Simulation summary

Ta2Nb2CrN5 (I4mm), (110) surface plane, 4.3 Å film
functional: HSE06
remark: not the ground state
maximum local spin moment: 3.081 μB

Y3RhIn2Al3 (P-62m), (10-10) surface, 12.3 Å film
functional: HSE12
calculated energy gap: 0.00 eV

CaIrSn (P31m), v_Ir⁰ (next to 3 Ca and 6 Sn), 27-atom cell, from the pure elements
functional: rev-vdW-DF2
remark: doubtful: it includes the strain energy of another functional's geometry
E_f: 1.11 eV

Cr2FeAl (F-43m), (110) surface plane, 4.0 Å film
functional: WC
remark: doubtful
vacuum work function: 4.47 eV

ordered In0.25Al0.75As0.5P0.5 (Pmm2)
functional: PET-OMat-S (machine-learned potential)
cell volume per atom: 23.4 Å³/atom

BeAg2I4 (I-42m)
functional: SevenNet-0 (machine-learned potential)
softest optical mode frequency at q = 0 (negative if unstable): 24.88 1/cm

Nb2Ni3Si (P63/mmc), Nb_Ni⁰, 36-atom cell, from the pure elements
functional: PBEsol
E_f: 0.81 eV

Mg2ZnO3 (Cmc21), (110) surface plane, 9.8 Å film
functional: HSEsol
EA: 2.86 eV

Ti4MoN4 (I4/m)
functional: HISS
DOS within ~0.2 eV of EF: 0.180 states/eV per atom

AgCuF6 (P312), neutral O interstitial, 24-atom cell
functional: N12
net μ_spin per cell: 0.002 μB
maximum local spin moment: 0.032 μB

ordered Hf0.4Zr0.2Ti0.4S2 (P3m1), Br_S (site 8 of 10), 1 in 30
functional: LAK
remark: doubtful: the moment doesn't fit the electron count, so bands are partly filled on this k-mesh
net μ_spin per cell: 0.600 μB
maximum local spin moment: 0.083 μB

K2IrCl2Br4 (C2/m), (110) surface, 11.5 Å film
functional: HSE06
remark: doubtful
EA: 5.75 eV

Cs2RuCl6 (Fm-3m), (110) surface, 14.3 Å film
functional: HISS
calculated energy gap: 2.56 eV

Ag5Al (P-3m1), (10-10) surface plane, 10.0 Å film
functional: r²SCAN+SOC
calculated energy gap: 0.00 eV

Ti2NbAl9 (C2/m), Ge_Al (site 2 of 5), 1 in 27
functional: PBEsol
DOS within ~0.4 eV of EF: 0.336 states/eV per atom

HfZr3NbN5 (I4mm), (110) surface plane, 9.0 Å film
functional: LDA
remark: doubtful: the cells may differ in a second way, such as a distortion that only some of them made, so their differences needn't come from the stated change
DOS within ~0.2 eV of EF: 0.276 states/eV per atom